Computed values

Q: What does PBEsol give for NaAlO2 in P21/c?
A: The static ε$_r$ is 7.

Q: What does r2SCAN give for Ba$_2$ZrNbO$_6$ in Fm$\bar{3}$m, cubic?
A: The E$_f$ is -3.3 eV per atom.

Task: estimate the r2SCAN+U result for BiMnGaO5 in Pbam.
Answer: modulus of elasticity in shear 75 GPa and Young modulus 192 GPa

Q: What does r2SCAN+U give for Cs$_2$TiO$_3$ in Cmce, orthorhombic?
A: The highest Γ-point phonon frequency without LO–TO splitting is 832 cm-1, the ratio of strongest-line to total infrared intensity (I$_{max}$/I$_{tot}$) is 30 %, the integrated intensity of the strongest infrared band is 1125 km/mol per formula unit and the volume-normalized sum of all IR mode intensities is 27.38 km/mol per Å³.